Crystal	Space group	Theory	Remark	Result
trigonal CsEuS2O8	P-3	r²SCAN	-	5p orbital population per Cs atom (occupied states) 6.0; Cs 5p-band center vs. VBM (occupied states) -5.56 eV; 5d orbital population per Eu atom (occupied states) 1.1; Eu 5d-band center vs. VBM (occupied states) -4.23 eV; 4f orbital population per Eu atom (occupied states) 6.2; Eu 4f-band center vs. VBM (occupied states) -0.83 eV
orthorhombic Ag-Au compound AgAu3	Cmmm	r²SCAN	-	shortest Ag–Ag distance 2.90 Å; shortest Au–Au distance 2.90 Å
Cr2Ru5Ir	Amm2	r²SCAN	metallic, and in good metals electrons carry most of the heat	B/G ratio 1.62; longitudinal wave speed c_L 6.17 km s⁻¹; transverse sound velocity 3.59 km s⁻¹; mean sound velocity v_m 3.98 km s⁻¹; Debye temperature 498 K; minimum lattice thermal conductivity 1.3 W m-1 K-1
Rb2KNaCl4	Imma	r²SCAN+rVV10	-	electron effective mass 0.44 m₀
orthorhombic Sr2Cu2O5 (strontium copper oxide)	Ima2	r²SCAN	-	logarithmic volume derivative of the magnetic moment 4.72; modulus of hydrostatic compression 106 GPa
Pd2Au2In	C2/m	r²SCAN	-	ħω_p 6.72 eV; Fermi velocity v_F (rms) 9.08 ×10⁵ m/s; product of resistivity and mean free path 10.3 ×10⁻¹⁶ Ω m²; plasma frequency along the direction where it is lowest 6.42 eV; ω_p,max 7.08 eV; ρλ product along the best axis 9.48 ×10⁻¹⁶ Ω m²
LaNi6Cu6	Immm	r²SCAN	-	EFG tensor eigenvalue V_zz for La 0.36 ×10²¹ V/m²; lanthanum electric field gradient (EFG) asymmetry parameter 0.69; La NQCC (absolute value) 1.80 MHz; highest nuclear quadrupole resonance frequency of lanthanum 0.367 MHz
A15 Ta3Ge	-	r²SCAN	-	perceptual lightness L* 79; a* 1; yellowness (b*) 1; colour coordinate C* (CIELAB) 2